Formula; Symmetry; System; Theory; Remark; Result
Ge3Nb3N4O6; Amm2; -; SevenNet-0 (machine-learned potential); -; K0 132 GPa
Cr4BC; I422; -; HSE; doubtful: it includes the strain energy of another functional's geometry; E_form 0.56 eV/atom
U3Si; I4/mmm; started as C2/m; MS-PBEl; -; "density of states N(E) averaged over approximately EF ± 0.2 eV 1.978 states/eV per atom; energy per atom referenced to the Fmmm structure 0.000 meV atom⁻¹"
VMnFeMg; P42/mmc; -; r²SCAN-L; doubtful: it includes the strain energy of another functional's geometry; energy difference ΔE with respect to the F-43m ordered configuration 5.779 meV atom⁻¹
RuCoPtPd; Pmmm; -; r²SCAN-L; -; calculated energy gap 0.00 eV
Hf3VRh4; I4/mmm; -; GGA-PBEsol; -; "C33 264.9 GPa; C44 74.01 GPa; isotropic Poisson ratio (VRH) 0.364; polycrystalline longitudinal sound velocity 4.608 km/s; polycrystalline transverse sound velocity 2.132 km/s; θD from elastic constants 283.2 K"
SrNiSe3; P63mc; -; r²SCAN; -; density of states N(E) averaged over approximately EF ± 0.2 eV 0.671 states/eV per atom
Fe3Pd2Ni; Imma; -0.8% biaxial strain in the (001) plane; PET-OMat-S (machine-learned potential); -; volume per atom 12.9 A^3/atom